Simulation summary

Task: estimate the DFT-PBEsol result for the (110) surface of MgHfPt2Bi2 (I-42d) (6.8 Å film).
Answer: density of states within about 0.2 eV of the Fermi level 0.382 states/eV per atom

Q: What does DFT (r2SCAN) give for IrRuPt8Ni2Si8 (Pm)?
A: The mean distance from Ru to its 9 nearest neighbours is 2.602 Å and the mean distance from Ir to its 9 nearest neighbours is 2.611 Å.

Task: estimate the DFT (r2SCAN) result for a (001)-oriented surface of copper tungstate (CuWO4) (P21/c) (5.3-Å-thick slab) (remark: not the ground state).
Answer: largest spin moment on one atom 0.679 μB

Q: What does r2SCAN+SOC give for the Ti5TaRu6(001) surface (Immm) (13.0-Å-thick slab)?
A: The density of states within about 0.2 eV of the Fermi level is 0.581 states/eV per atom.

Q: What does BEEF-vdW give for Nb substituting for Bi in GeBi2Te4 (R-3m) (1 in 8)?
A: The net spin moment of the cell is 1.996 μB and the largest spin moment on one atom is 1.381 μB.

Q: What does hybrid DFT (HSE06) give for Co_Ni in SrNiCu2Ga4 (R-3m) (1/4 substitution)?
A: The density of states within about 0.4 eV of the Fermi level is 0.295 states/eV per atom.

Q: What does SOGGA give for the Co5NiGa6(010) surface (Cmmm) (6.0-Å-thick slab)?
A: The computed band gap is 0.0 eV.

Task: estimate the DFT (LDA) result for a neutral Ti-on-Ru antisite in TiRuAl2 (F-43m) (32-atom cell) (remark: doubtful: the moment doesn't fit the electron count, so bands are partly filled on this k-mesh).
Answer: net spin moment of the cell 3.012 μB and largest spin moment on one atom 0.918 μB

Q: What does optB88-vdW give for V_N[0] (site 8 of 8) in Sc2In3Ga3N8 (Cm) (32-atom supercell, referenced to the pure elements) (remark: doubtful: it includes the strain energy of another functional's geometry)?
A: The formation energy is 2.8 eV.

Task: estimate the r2SCAN+SOC result for a (110)-oriented surface of ruthenium monohydride (RuH) (Fm-3m) (8.4-Å-thick slab).
Answer: density of states within about 0.2 eV of the Fermi level 0.597 states/eV per atom

Task: estimate the DFT-PBEsol result for a neutral Ge vacancy (site 5 of 6) in Ge11Si (P-4m2) (48-atom cell, Ge-rich).
Answer: formation energy 2.2 eV

Task: estimate the DFT-PBEsol result for Mg2Al3B10 (P6/mmm).
Answer: formation energy -0.1 eV per atom